Task: estimate the r²SCAN+rVV10 result for CuGaSnS4 (I-4).
Answer: lattice thermal conductivity along a at 300 K by the Boltzmann equation in r2SCAN 8.73 W/(m K), lattice thermal conductivity along b at 300 K by the Boltzmann equation in r2SCAN 8.73 W/(m K), lattice thermal conductivity along c at 300 K by the Boltzmann equation in r2SCAN 11.48 W/(m K), free path beyond which half of the heat is carried at 300 K by the Boltzmann equation in r2SCAN 129.1 nm, mean lattice thermal conductivity with one isotope of each element at 300 K by the Boltzmann equation in r2SCAN 9.91 W/(m K) and share of the heat-carrying phonons' scattering that is by four-phonon collisions at 300 K by the Boltzmann equation in r2SCAN 16.5 %

Q: What does r²SCAN give for Cd2ScSbO6 (P21/c)?
A: The formation energy is -2.1 eV per atom.